Calculated properties

PBEsol run on O at the asymmetric 52.2° grain boundary (3 -4 0)/(2 -11 10) (Σ75) in bcc Mo, lowest arrangement found, 2.69 solute atoms per nm² (remark: not checked against measurements; the solute changed the boundary's structure) finished: segregation energy from its most stable site in bulk Mo, mean per solute atom (negative if bound) = -2.68 eV